First-principles data

half-Heusler MgPtSb in F-43m
functional: phonons alone in r2SCAN, at 300 K
mean free path of electrons at 300 K: 10.2 nm